Computed values

* 4H-SiC (space group No. 186), Ga$_\text{Si}$ defect, 4H, charge state 0, S = 1/2, Si(h) site, approx. C1 symmetry: PBEsol on HSE06 geometries net spin on all the C atoms 0.90 electrons, net spin on all the Ga atoms 0.02 electrons, net spin on all the Si atoms 0.08 electrons